With PBEsol ΔSCF on r2SCAN+rVV10 geometries, we obtain for a Cd atom (bonded to 2 C) of gaseous dimethylcadmium (CdMe2) (gas phase, single molecule) (remark: its lab check passed, but lacked some of these elements; its calibration, in a metal, may not carry over) an EB(Cd 3d5/2) (E_vac = 0, calibrated to one experimental line) of 411.82 eV.